Calculated properties

[HSE06 (relaxed in HSE06)] amorphous Ga2O3 with one O atom replaced by F, mean across sites (remark: a learned potential made the glass; not checked against measurements): transition level below conduction band (+1/-1) = 0.03 eV
[HSE06 (relaxed in HSE06)] interstitial O in amorphous In-Zn oxide (In:Zn = 1:3), at a site where it rests at charge 0 as a peroxide ion, with O bonded to Zn at 1.98 Å, Zn at 2.00 Å, and O bonded to Zn at 1.99 Å, In at 2.14 Å (remark: a learned potential made the glass; not checked against measurements, and a related check on crystals missed; the RPA puts such levels lower in energy; one site in one model; includes a lasting rearrangement of the glass): transition level below conduction band (0/-2) = 0.56 eV